Simulation summary

Q: What does RPBE-D3//r2SCAN+rVV10 give for EtSH adsorbed on bare AlN(10-10) (coverage 1.08 per nm², intact) (remark: not checked against measurements; at best metastable, as a reacted form is lower in r2SCAN+rVV10)?
A: The E_ads (negative for stable adsorption) is -1.36 eV.

Q: What does rev-vdW-DF2//r2SCAN+rVV10 give for O3 on hydroxylated wurtzite-phase ZnO(0001) carrying 5.6 μ-OH groups per nm² (molecularly adsorbed at 0.92 per nm²) (remark: not checked against measurements; the gap nearly closes, so it's sensitive to the cell and method; the slab has an unscreened polarization field; a bond of the surface opens)?
A: The E_ads (negative for stable adsorption) is -1.18 eV.

Q: What does HSE06-D3//r2SCAN+rVV10 give for the SnCl4/Ge(100) adsorption system, bare p(2×2) substrate with buckled dimers (molecularly adsorbed at 0.78 per nm²) (remark: the same calculation in r2SCAN+rVV10 missed its lab check; the program warned about an electronic state; partly dissociated, with a bond stretched by over 18%; the gap nearly closes, so it's sensitive to the cell and method; at best metastable, as a reacted form is lower in r2SCAN+rVV10)?
A: The E_ads (negative for stable adsorption) is -2.87 eV.

Task: estimate the HSE06-D3//r2SCAN+rVV10 result for AlCl3/Si(100)-(2×1)-Br (one Br bonded to each dimer atom) (molecularly adsorbed at 0.85 per nm²) (remark: not checked against measurements; counts from the monomer, though the vapour can be largely dimers).
Answer: E_ads (negative for stable adsorption) -0.64 eV

Q: What does optB88-vdW//rev-vdW-DF2 give for WCl4 adsorbed on Si-terminated tetragonal WSi2(112) precovered with 14.5 Si per nm² (1.24 nm² cell) (remark: the same calculation in rev-vdW-DF2 missed its lab check on clean surfaces; the surface itself rearranges; an adsorbed state may be short-lived; the search may have missed a lower arrangement of the layer)?
A: The adsorption energy (negative values indicate binding) is -3.14 eV.

Q: What does HSE06-D3//r2SCAN+rVV10 give for SiH3(NiPr2) on an amorphous Al2O3 film surface with [OH] = 7.2 nm⁻² (molecularly adsorbed at 0.90 per nm²) (remark: not checked against measurements; one small patch, and a learned potential made the glass; the surface is metastable, as it has a lower form)?
A: The E_ads (negative for stable adsorption) is -1.05 eV.

Q: What does RPBE-D3//r2SCAN+rVV10 give for atomic H adsorbed on 4H-SiC(0001), with one H on each top Si atom (coverage 1.02 per nm²) (remark: not checked against measurements; at best metastable, as a reacted form is lower in r2SCAN+rVV10; a bond of the surface opens)?
A: The E_ads (negative for stable adsorption) is -0.20 eV and the adsorption energy with respect to 1/2 H2(g) is 2.09 eV.

Task: estimate the r2SCAN+rVV10//rev-vdW-DF2 result for Mo(N(CH3)2)4 adsorbed on Mo(110) precovered with 1.7 N(CH3)2 per nm² (periodic surface cell of 1.75 square nanometres) (remark: the same calculation in rev-vdW-DF2 missed its lab check on clean surfaces).
Answer: adsorption energy (negative values indicate binding) -3.98 eV

Q: What does rev-vdW-DF2//r2SCAN+rVV10 give for H2O on clean β-Si3N4(0001) (molecularly adsorbed at 0.67 per nm²) (remark: not checked against measurements; the search probably missed a loosely bound state; the surface is metastable, as it has a lower form; at best metastable, as a reacted form is lower in r2SCAN+rVV10)?
A: The E_ads (negative for stable adsorption) is 1.23 eV.

Task: estimate the rev-vdW-DF2//r2SCAN+rVV10 result for ClF3 on an amorphous SiO2 film surface with [OH] = 4.1 nm⁻² (molecularly adsorbed at 0.69 per nm²) (remark: the same calculation in r2SCAN+rVV10 missed its lab check; one small patch, and a learned potential made the glass; the surface is metastable, as it has a lower form).
Answer: E_ads (negative for stable adsorption) -0.68 eV

Q: What does RPBE//rev-vdW-DF2 give for CH3CH2I adsorbed on Ir(111) precovered with 1.9 hfac per nm² (1.61 nm² cell, hfac: hexafluoroacetylacetonate) (remark: the same calculation in rev-vdW-DF2 missed its lab check on clean surfaces)?
A: The adsorption energy (negative values indicate binding) is 0.53 eV.

Task: estimate the r2SCAN+rVV10//rev-vdW-DF2 result for iPr-dad adsorbed on Si-terminated NiSi2(111) (iPr-dad: 1,4-diisopropyl-1,4-diazabutadiene) (remark: the same calculation in rev-vdW-DF2 missed its lab check).
Answer: adsorption energy (negative values indicate binding) -2.99 eV and ΔE_form with CH4, NH3 and H2 gases as the energy reference 6.41 eV

Task: estimate the rev-vdW-DF2 result for SiMe2Cl2 adsorbed on bare Cu(111) (molecularly adsorbed at 1.14 per nm²) (remark: the same calculation in r2SCAN+rVV10 missed its lab check; at best metastable, as a reacted form is lower in r2SCAN+rVV10).
Answer: E_ads (negative for stable adsorption) -0.42 eV

Q: What does RPBE-D3//r2SCAN+rVV10 give for O3 adsorbed on chlorinated rutile TiO2(110), with 2.6 terminal Cl and 2.6 bridging Cl per nm² (coverage 0.87 per nm², intact) (remark: not checked against measurements; depends on the slab's thickness)?
A: The E_ads (negative for stable adsorption) is -0.37 eV.

Task: estimate the rev-vdW-DF2//r2SCAN+rVV10 result for C2H4 adsorbed on bare rutile SnO2(110) (coverage 0.78 per nm², intact) (remark: depends on the slab's thickness).
Answer: E_ads (negative for stable adsorption) -1.45 eV

Task: estimate the optB88-vdW//rev-vdW-DF2 result for CH2CHOH adsorbed on Pt(111) (remark: the same calculation in rev-vdW-DF2 missed its lab check).
Answer: adsorption energy (negative values indicate binding) -1.49 eV and ΔE_form with CH4, H2O and H2 gases as the energy reference 1.42 eV

Q: What does optB88-vdW//rev-vdW-DF2 give for HN(CH3)2(ads) on Mo5Si3(110) with Si termination (remark: the same calculation in rev-vdW-DF2 missed its lab check)?
A: The adsorption energy (negative values indicate binding) is -1.14 eV and the ΔE_form with CH4, NH3 and H2 gases as the energy reference is 0.74 eV.

Q: What does r2SCAN+rVV10//rev-vdW-DF2 give for AlHCl2/Co(0001) (remark: the same calculation in rev-vdW-DF2 missed its lab check; a bond is so stretched that an adsorbate may be little more than its pieces; some starts fell apart, so it may be short-lived)?
A: The adsorption energy (negative values indicate binding) is -2.08 eV and the formation energy, ΔE_form, using solid Al, HCl gas and H2 gas as references is -3.76 eV.

Q: What does RPBE//rev-vdW-DF2 give for the Al(N(CH3)2)2F adsorbate on the (110) face of RhAl terminated by aluminum and rhodium (remark: the same calculation in rev-vdW-DF2 missed its lab check)?
A: The adsorption energy (negative values indicate binding) is -1.20 eV and the formation energy referenced to solid Al and gas-phase CH4, NH3, HF and H2 is 1.78 eV.

Q: What does RPBE give for atomic H adsorbed on TiN(111), with a full layer of NH in the places of the next N (θ = 1.08 nm⁻²) (remark: not checked against measurements; an idealized termination)?
A: The E_ads (negative for stable adsorption) is -1.98 eV and the adsorption energy with respect to 1/2 H2(g) is 0.30 eV.

Q: What does rev-vdW-DF2 give for AlCl3(ads) on RuAl(100) with Al termination (remark: this method missed its lab check)?
A: The adsorption energy (negative values indicate binding) is -2.54 eV and the formation energy, ΔE_form, using solid Al, HCl gas and H2 gas as references is -5.55 eV.

Q: What does HSE06-D3//r2SCAN+rVV10 give for Al(NMe2)3 adsorbed on bare monoclinic HfO2(-111) (molecularly adsorbed at 0.76 per nm²) (remark: not checked against measurements; counts from the monomer, though the vapour can be largely dimers)?
A: The E_ads (negative for stable adsorption) is -4.42 eV.

Task: estimate the vdW-DF2 result for ZnEt2 adsorbed on bare cubic TaN(100), distorted (molecularly adsorbed at 0.65 per nm²) (remark: the same calculation in r2SCAN+rVV10 missed its lab check; the thin slab distorts; the surface is metastable, as it has a lower form).
Answer: E_ads (negative for stable adsorption) -0.60 eV

Task: estimate the RPBE-D3//r2SCAN+rVV10 result for SiHMe3 adsorbed on a free sheet of graphene (molecularly adsorbed at 0.77 per nm²) (remark: not checked against measurements).
Answer: E_ads (negative for stable adsorption) -0.36 eV

Q: What does HSE06-D3//r2SCAN+rVV10 give for SiH2(NHtBu)2 adsorbed on hydroxylated monoclinic ZrO2(-111), with 4.5 bridging OH per nm² (molecularly adsorbed at 0.75 per nm²) (remark: not checked against measurements; a bond of the surface opens)?
A: The E_ads (negative for stable adsorption) is -2.32 eV.

Q: What does rev-vdW-DF2//r2SCAN+rVV10 give for HfCp(NMe2)3 adsorbed on a free monolayer of h-BN (molecularly adsorbed at 0.74 per nm²) (remark: not checked against measurements)?
A: The E_ads (negative for stable adsorption) is -0.61 eV.

Q: What does r2SCAN+rVV10//rev-vdW-DF2 give for NiCp2 adsorbed on Ni/Si-terminated NiSi(111) precovered with 2.6 Si per nm² (periodic surface cell of 1.54 square nanometres) (remark: the same calculation in rev-vdW-DF2 missed its lab check on clean surfaces)?
A: The adsorption energy (negative values indicate binding) is -1.49 eV and the change in E_ads with respect to the pristine surface (positive = less strongly bound) is 0.27 eV.

Q: What does vdW-DF2 give for SiH2Cl2(ads) on clean W(110) (molecularly adsorbed at 0.88 per nm²) (remark: the same calculation in r2SCAN+rVV10 missed its lab check; at best metastable, as a reacted form is lower in r2SCAN+rVV10)?
A: The E_ads (negative for stable adsorption) is -1.51 eV.

Q: What does RPA@PBEsol//r2SCAN+rVV10 give for ZrCl4(ads) on clean Ru(0001) (molecularly adsorbed at 0.99 per nm²) (remark: not checked against measurements)?
A: The E_ads (negative for stable adsorption) is -2.69 eV.

Task: estimate the rev-vdW-DF2 result for the cyclic fragment cyclo[CH(SiCl3)CHCHCHCH] adsorbed on Si-terminated MoSi2(112) in its tetragonal form (remark: this method missed its lab check).
Answer: adsorption energy (negative values indicate binding) -1.91 eV and reaction energy of formation from gaseous HCl, SiH4, CH4 and H2 1.53 eV

Task: estimate the r2SCAN+rVV10//rev-vdW-DF2 result for atomic I adsorbed on Ni-terminated δ-Ni2Si(100) (axes b < a < c) (remark: the same calculation in rev-vdW-DF2 missed its lab check).
Answer: adsorption energy (negative values indicate binding) -3.24 eV and formation energy ΔEf with respect to gaseous HI and H2 -2.14 eV

Q: What does RPBE-D3//r2SCAN+rVV10 give for InCp adsorbed on fluorinated bixbyite In2O3(111), with 10.1 F per nm² (coverage 0.56 per nm², intact) (remark: not checked against measurements; one of several forms of this termination; a bond of the surface opens)?
A: The E_ads (negative for stable adsorption) is -1.12 eV.